Computed values

crystal & space group & method & result \\
\hline
Mg8PdCu2 & Immm & DFT-r2SCAN & ħω_p 6.09 eV; rms Fermi velocity ⟨v_F²⟩^(1/2) 8.84 ×10⁵ m/s; ρ·λ 12.3 ×10⁻¹⁶ Ω m²; minimum plasma frequency 5.58 eV; maximum plasma frequency 6.87 eV; ρλ product along the best axis 10.3 ×10⁻¹⁶ Ω m² \\
ZrGe2 & #70 & DFT-r2SCAN & ħω_p 5.46 eV; rms Fermi velocity ⟨v_F²⟩^(1/2) 7.87 ×10⁵ m/s; ρ·λ 13.8 ×10⁻¹⁶ Ω m²; minimum plasma frequency 5.25 eV; maximum plasma frequency 5.72 eV; ρλ product along the best axis 11.8 ×10⁻¹⁶ Ω m² \\
CaPd4Pt2 & I4/mmm & DFT-r2SCAN & ħω_p 4.89 eV; rms Fermi velocity ⟨v_F²⟩^(1/2) 3.96 ×10⁵ m/s; ρ·λ 9.58 ×10⁻¹⁶ Ω m²; minimum plasma frequency 4.48 eV; maximum plasma frequency 5.62 eV; ρλ product along the best axis 8.24 ×10⁻¹⁶ Ω m² \\
CuCa6Sb2 & #189 & r2SCAN+rVV10 & ħω_p 1.61 eV; rms Fermi velocity ⟨v_F²⟩^(1/2) 5.06 ×10⁵ m/s; ρ·λ 103 ×10⁻¹⁶ Ω m²; minimum plasma frequency 0.39 eV; maximum plasma frequency 2.74 eV; ρλ product along the best axis 37.7 ×10⁻¹⁶ Ω m² \\
MoTiGe & #62 & DFT-r2SCAN & ħω_p 3.16 eV; rms Fermi velocity ⟨v_F²⟩^(1/2) 3.70 ×10⁵ m/s; ρ·λ 19.4 ×10⁻¹⁶ Ω m²; minimum plasma frequency 2.83 eV; maximum plasma frequency 3.37 eV; ρλ product along the best axis 17.1 ×10⁻¹⁶ Ω m² \\
Sc8CP3S4 & #166 & DFT-r2SCAN & ħω_p 4.23 eV; rms Fermi velocity ⟨v_F²⟩^(1/2) 6.19 ×10⁵ m/s; ρ·λ 17.6 ×10⁻¹⁶ Ω m²; minimum plasma frequency 3.90 eV; maximum plasma frequency 4.39 eV; ρλ product along the best axis 16.6 ×10⁻¹⁶ Ω m² \\
InZn & #11 & DFT-r2SCAN & ħω_p 8.61 eV; rms Fermi velocity ⟨v_F²⟩^(1/2) 13.9 ×10⁵ m/s; ρ·λ 9.55 ×10⁻¹⁶ Ω m²; minimum plasma frequency 7.68 eV; maximum plasma frequency 9.11 eV; ρλ product along the best axis 8.55 ×10⁻¹⁶ Ω m² \\
Al2PdY & #63 & DFT-r2SCAN & ħω_p 3.85 eV; rms Fermi velocity ⟨v_F²⟩^(1/2) 5.19 ×10⁵ m/s; ρ·λ 18.5 ×10⁻¹⁶ Ω m²; minimum plasma frequency 3.06 eV; maximum plasma frequency 4.70 eV; ρλ product along the best axis 12.7 ×10⁻¹⁶ Ω m² \\
RhTmGe & #62 & DFT-r2SCAN & ħω_p 3.10 eV; rms Fermi velocity ⟨v_F²⟩^(1/2) 4.34 ×10⁵ m/s; ρ·λ 23.2 ×10⁻¹⁶ Ω m²; minimum plasma frequency 2.62 eV; maximum plasma frequency 3.56 eV; ρλ product along the best axis 17.0 ×10⁻¹⁶ Ω m² \\
ZnZrMg2 & #47 & DFT-r2SCAN & ħω_p 3.81 eV; rms Fermi velocity ⟨v_F²⟩^(1/2) 4.94 ×10⁵ m/s; ρ·λ 17.8 ×10⁻¹⁶ Ω m²; minimum plasma frequency 2.90 eV; maximum plasma frequency 4.89 eV; ρλ product along the best axis 10.9 ×10⁻¹⁶ Ω m² \\
InAuCu2S4 & #121 & DFT-r2SCAN & ħω_p 3.33 eV; rms Fermi velocity ⟨v_F²⟩^(1/2) 3.36 ×10⁵ m/s; ρ·λ 16.8 ×10⁻¹⁶ Ω m²; minimum plasma frequency 3.09 eV; maximum plasma frequency 3.76 eV; ρλ product along the best axis 13.7 ×10⁻¹⁶ Ω m² \\
FeMgO3 & #62 & r2SCAN+U & ħω_p 2.21 eV; rms Fermi velocity ⟨v_F²⟩^(1/2) 3.73 ×10⁵ m/s; ρ·λ 40.1 ×10⁻¹⁶ Ω m²; minimum plasma frequency 2.15 eV; maximum plasma frequency 2.29 eV; ρλ product along the best axis 36.3 ×10⁻¹⁶ Ω m² \\
Al3Hf4Y2N3 & #15 & DFT-r2SCAN & ħω_p 2.61 eV; rms Fermi velocity ⟨v_F²⟩^(1/2) 3.36 ×10⁵ m/s; ρ·λ 26.4 ×10⁻¹⁶ Ω m²; minimum plasma frequency 1.93 eV; maximum plasma frequency 3.02 eV; ρλ product along the best axis 20.8 ×10⁻¹⁶ Ω m² \\
GaNbHf2 & #123 & DFT-r2SCAN & ħω_p 4.71 eV; rms Fermi velocity ⟨v_F²⟩^(1/2) 4.16 ×10⁵ m/s; ρ·λ 9.69 ×10⁻¹⁶ Ω m²; minimum plasma frequency 2.94 eV; maximum plasma frequency 5.39 eV; ρλ product along the best axis 7.59 ×10⁻¹⁶ Ω m² \\
PtPd3LaB & #191 & DFT-r2SCAN & ħω_p 3.77 eV; rms Fermi velocity ⟨v_F²⟩^(1/2) 5.70 ×10⁵ m/s; ρ·λ 21.7 ×10⁻¹⁶ Ω m²; minimum plasma frequency 2.19 eV; maximum plasma frequency 5.74 eV; ρλ product along the best axis 10.3 ×10⁻¹⁶ Ω m² \\
Au2AgMg & #225 & DFT-r2SCAN & ħω_p 8.59 eV; rms Fermi velocity ⟨v_F²⟩^(1/2) 13.7 ×10⁵ m/s; ρ·λ 9.17 ×10⁻¹⁶ Ω m² \\
tau1-Al3Fe3Si2 & - & DFT-r2SCAN & ħω_p 1.09 eV; rms Fermi velocity ⟨v_F²⟩^(1/2) 1.32 ×10⁵ m/s; ρ·λ 61.5 ×10⁻¹⁶ Ω m²; minimum plasma frequency 0.69 eV; maximum plasma frequency 1.54 eV; ρλ product along the best axis 33.8 ×10⁻¹⁶ Ω m² \\
PtMn2Sb6 & #162 & DFT-r2SCAN & ħω_p 2.46 eV; rms Fermi velocity ⟨v_F²⟩^(1/2) 4.22 ×10⁵ m/s; ρ·λ 36.0 ×10⁻¹⁶ Ω m²; minimum plasma frequency 2.34 eV; maximum plasma frequency 2.69 eV; ρλ product along the best axis 31.2 ×10⁻¹⁶ Ω m² \\
Pr4Mg7Ge6 & C2/m & DFT-r2SCAN & ħω_p 2.18 eV; rms Fermi velocity ⟨v_F²⟩^(1/2) 3.16 ×10⁵ m/s; ρ·λ 36.1 ×10⁻¹⁶ Ω m²; minimum plasma frequency 1.68 eV; maximum plasma frequency 2.60 eV; ρλ product along the best axis 25.8 ×10⁻¹⁶ Ω m² \\
Ti4Au2CN & P-3m1 & DFT-r2SCAN & ħω_p 3.03 eV; rms Fermi velocity ⟨v_F²⟩^(1/2) 3.12 ×10⁵ m/s; ρ·λ 17.6 ×10⁻¹⁶ Ω m²; minimum plasma frequency 2.66 eV; maximum plasma frequency 3.19 eV; ρλ product along the best axis 16.2 ×10⁻¹⁶ Ω m² \\
Bi4La5Te & #71 & r2SCAN+rVV10 & ħω_p 2.62 eV; rms Fermi velocity ⟨v_F²⟩^(1/2) 5.71 ×10⁵ m/s; ρ·λ 42.5 ×10⁻¹⁶ Ω m²; minimum plasma frequency 2.47 eV; maximum plasma frequency 2.73 eV; ρλ product along the best axis 39.4 ×10⁻¹⁶ Ω m² \\
Al6C3N2 & #166 & DFT-r2SCAN & ħω_p 0.51 eV; rms Fermi velocity ⟨v_F²⟩^(1/2) 1.57 ×10⁵ m/s; ρ·λ 367 ×10⁻¹⁶ Ω m²; minimum plasma frequency 0.03 eV; maximum plasma frequency 0.63 eV; ρλ product along the best axis 245 ×10⁻¹⁶ Ω m² \\
Zn4Ag2Ba & #139 & DFT-r2SCAN & ħω_p 4.68 eV; rms Fermi velocity ⟨v_F²⟩^(1/2) 7.57 ×10⁵ m/s; ρ·λ 17.7 ×10⁻¹⁶ Ω m²; minimum plasma frequency 4.58 eV; maximum plasma frequency 4.88 eV; ρλ product along the best axis 15.9 ×10⁻¹⁶ Ω m² \\
Ti2FeB2 & P4/mbm & DFT-r2SCAN & ħω_p 2.62 eV; rms Fermi velocity ⟨v_F²⟩^(1/2) 2.65 ×10⁵ m/s; ρ·λ 21.6 ×10⁻¹⁶ Ω m²; minimum plasma frequency 1.75 eV; maximum plasma frequency 3.80 eV; ρλ product along the best axis 11.9 ×10⁻¹⁶ Ω m² \\